Computed values

crystal; space group; case; functional; substitutional energy [eV]
WTiTe4; No. 187; Br(Te) defect (next to 3 W), sublattice concentration 1/16; rev-vdW-DF2; 0.1